Nb4N3 (I4/mmm), Ag on N's site, the lowest of the inequivalent sites
functional: r2SCAN meta-GGA
Bader charge of Ag: -1.05 e
magnetic moment of Ag: 0 μB
relaxation volume: 16.3 Å³
shortest Ag-Nb distance: 2.47 Å
shortest Ag-N distance: 3.10 Å